copper dialuminide (#140), substrate-free layer, 1.1 nm thick, parallel to the (100) plane, 11-layer slab, Al-terminated on both sides, outermost Al–Al interlayer spacing 1.09 Å before relaxation, ordered H adlayer on the top surface at 3.5 atoms/nm², transport along [001] at 300 K, projected onto atomic spheres by r2SCAN (remark: partly reconstructed from the ideal cut) → proportion of the total ballistic conductance G_bal in atomic plane 6 from the top (a plane of copper) 16.2 %, proportion of the total ballistic conductance G_bal in atomic plane 7 from the top (a plane of aluminum) 6.5 %, proportion of the total ballistic conductance G_bal in atomic plane 8 from the top (a plane of aluminum) 6.5 %, proportion of the total ballistic conductance G_bal in atomic plane 9 from the top (a plane of copper) 17.1 %, proportion of the total ballistic conductance G_bal in atomic plane 10 from the top (a plane of aluminum) 7.4 %, proportion of the total ballistic conductance G_bal in atomic plane 11 from the top (a plane of aluminum) 6.9 %
AlSc (#221), substrate-free layer, 0.72 nm thick, parallel to the (110) plane, 3-layer slab at 300 K, current in the [001] direction, from site projections within atomic spheres by r2SCAN → ballistic conductance projected onto layer 1 from the top (Al + Sc), normalized to the total 33.8 %, ballistic conductance projected onto layer 2 from the top (Al + Sc), normalized to the total 32.4 %
molybdenum phosphide (#187), substrate-free layer, 0.65 nm thick, parallel to the (11-20) plane, 4 layers of atoms, upper face decorated with ordered oxygen adatoms (5.6 nm⁻²), J ∥ [0001], T = 300 K, decomposed by projected weight in spheres around the atoms by r2SCAN (remark: a lower magnetic state may have been missed; magnetic here, unlike the bulk, perhaps spuriously; functionals differ widely on its moments; very sensitive to the Fermi level; another spin state competes) → relative contribution of adsorbed oxygen to the ballistic conductance 1.2 %, ballistic conductance projected onto layer 1 from the top (Mo + P), normalized to the total 13.8 %, ballistic conductance projected onto layer 2 from the top (Mo + P), normalized to the total 20.5 %, ballistic conductance projected onto layer 3 from the top (Mo + P), normalized to the total 24.6 %, ballistic conductance projected onto layer 4 from the top (Mo + P), normalized to the total 39.9 %
titanium disilicide (#70), substrate-free layer, 0.87 nm thick, parallel to the (111) plane, cell setting a shortest and c longest, 14 layers thick, Si termination top and bottom with the cut 0.28 Å above the next Si layer, ordered adsorbed Cl at 4.4 nm⁻² on the top side only, 300 K, current flowing along [1-10], decomposed by projecting onto atomic spheres by r2SCAN → proportion of the total ballistic conductance G_bal in atomic plane 6 from the top (a plane of silicon) 1.9 %, proportion of the total ballistic conductance G_bal in atomic plane 7 from the top (a plane of silicon) 1.9 %, proportion of the total ballistic conductance G_bal in atomic plane 8 from the top (a plane of silicon) 1.9 %, proportion of the total ballistic conductance G_bal in atomic plane 9 from the top (a plane of silicon) 1.9 %, proportion of the total ballistic conductance G_bal in atomic plane 10 from the top (a plane of titanium) 16.9 %, proportion of the total ballistic conductance G_bal in atomic plane 11 from the top (a plane of titanium) 16.5 %
TiN (Fm-3m), free-standing 1.58 nm diameter [110] nanowire, 62 atoms per repeat, as Ti31N31, 300 K, current along the wire, by projection on atomic spheres by r2SCAN (remark: magnetic here, unlike the bulk, perhaps spuriously) → fraction of the ballistic conductance carried by undercoordinated atoms 45.0 %
Nb3Al (Pm-3n), free-standing 1.02 nm diameter [100] nanowire, 24 atoms per repeat, as Al6Nb18, 300 K, current along the wire, by projection on atomic spheres by r2SCAN (remark: magnetic here, unlike the bulk, perhaps spuriously) → fraction of the ballistic conductance carried by undercoordinated atoms 87.0 %